First-principles data

According to HSE06 ΔSCF on r2SCAN+rVV10 geometries, a surface O atom (bonded to 2 Hf, and to Al of the adsorbate; 0.1 Å below the adsorbate-free surface's top heavy atom; one of 2 alike) beside intact adsorbed AlCl3 on clean monoclinic HfO2(001) surface (θ = 0.95 nm⁻²) (remark: its lab check passed, but had no case like this; the surface is metastable, as it has a lower form; at best metastable, as a reacted form is lower) has a BE(O 1s) relative to E_vac of the surface prior to adsorption (single-line experimental calibration) of 535.81 eV and an O 1s BE shift from the substrate signal of -0.23 eV.